Computed values

| Crystal | System | Functional | ¹³C hyperfine A-tensor eigenvalue closest to zero [MHz] | Intermediate-magnitude principal value of the ¹³C hyperfine tensor [MHz] | A(¹³C) principal value (largest in magnitude) [MHz] | Core spin-polarisation contribution to the ¹³C Fermi contact term [MHz] |
|---|---|---|---|---|---|---|
| cubic diamond (carbon) | substitutional Zr impurity (Zr(C)), charge +1, spin 1/2, about Cs symmetry, nucleus: C with 4 C at 1.48 to 1.57 Å, 3.28 Å from the atom with the most spin, mean of 2 alike | HSE06 hybrid DFT | 10.6 | 10.8 | 13.1 | -0.28 |